Computed values

formula & functional & shear modulus (Hill average) [GPa] & Young's modulus (Hill average) [GPa] & elastic constant C11 [GPa] & elastic constant C12 [GPa] & elastic constant C44 [GPa] & Poisson's ratio (Hill average) \\
\hline
pyrite-type PtAs2 & PET-OMAD-S (machine-learned potential) & 76.96 & 195.7 & 274.5 & 76.67 & 65.00 & 0.271 \\